DFT results

[HSE06 on r2SCAN geometries] amorphous InGaZnO4, O atom (bonded to 1 In, 1 Ga and 1 Zn; 3.31 Å from the defect) at an O vacancy holding two H (charge 0; as two H on metals; the missing O was bonded to 1 Ga and 2 Zn; nearest metals Zn at 1.5 Å, Zn at 2.7 Å, Zn at 2.8 Å, Zn at 3.5 Å and Ga at 3.5 Å) (remark: such values missed their lab check; a learned potential made the glass; the structure isn't a minimum in HSE06; includes a lasting rearrangement of the glass): quadrupole coupling C_Q of ¹⁷O = 4.94 MHz
[r²SCAN] amorphous oxide with a metal composition of In:Ga:Zn = 2:1:1, O atom (bonded to 2 In and 1 Ga; to 2 In, 1 Ga and 1 Zn without the defect; 3.91 Å from the defect) at interstitial H (charge +1; as a hydroxyl; nearest metals Ga at 2.3 Å, In at 2.4 Å, Ga at 2.5 Å, Ga at 2.8 Å and In at 3.0 Å) (remark: such values missed their lab check; a learned potential made the glass): quadrupole coupling C_Q of ¹⁷O = 5.27 MHz, field-gradient asymmetry η = 0.42